Computed values

- Si hop via Si(0)–Si(III)–O at the (110) Si/SiO2 boundary (model G, entry no. 7: r_Si–Si = 2.42 Å, θ_Si–O–Si = 128°) strained by -3.0%: r2SCAN (VASP, relaxed, force limit: 0.06, test path: True) migration barrier 1.55 eV
- Σ5(210) Mo GB with S_i at site 1: PET-MAD (a learned potential) segregation energy per defect -2.40 eV, boundary energy 0.22 J/m², excess volume 0.622 Å
- a Σ9(114) grain boundary in W with Si in hole 1 and C in hole 3: r2SCAN (VASP, on a learned potential's structure, cutoff ev: 450, mesh ang: 32, semicore: True) segregation energy per defect -1.58 eV, boundary energy 0.26 J/m²
- a Σ13(510) grain boundary in Cu with S for its roomy atom: r2SCAN (CP2K, on a learned potential's structure, mesh ang: 28, transmission mesh ang: 130) specific resistance 0.556 fΩ m²
- a (10-15) grain boundary in Ru with O in hole 2: PET-MAD (a learned potential) segregation energy per defect -1.83 eV, excess volume 0.368 Å
- Ir Σ11(113) with B_i at GB site 1: r2SCAN (our DFT code, on a learned potential's structure, mesh ang: 28, transmission mesh ang: 130) specific resistance 0.427 fΩ m²
- adsorbed oxygen on a single-layer Ag skin on Os(0001) (slab strained by +1.6%): r2SCAN (VASP, free layers: 2, k points: 16, layers: 4) O adsorption energy at 1/4 ML -0.48 eV
- (11-24) grain boundary in ruthenium doped interstitially with carbon at position 2: r2SCAN (our DFT code, on a learned potential's structure, mesh ang: 32) segregation energy per defect -1.25 eV
- O-covered Y(0001): r2SCAN (VASP, four layers) O adsorption energy at 1/4 ML -6.66 eV
- Ru (10-14) GB with O_i (site 1) + C_Ru (loose site) + S_Ru (tight site): LDA (SIESTA, on a learned potential's structure, basis: double-ζ polarised, mesh ang: 28, reach ang: 12, transmission mesh ang: 130) specific resistance 0.897 fΩ m²
- O hopping along NH(for O)-Ge(for Si⁴⁺)-CH2(for O) in amorphous SiO2, model B (around 1: Si-O-Si 117° and 130°) at -2.1% strain: HSE energy change in the hop -1.44 eV, migration barrier 2.82 eV
- As hopping along Si⁰-Si²⁺-O at a Si(001)/SiO2 interface, model A (entry 32: Si-Si 2.36 Å, Si-O-Si 142°) at -1.2% strain: r2SCAN (VASP, relaxed, arrangements: 10) energy change in the hop 0.330 eV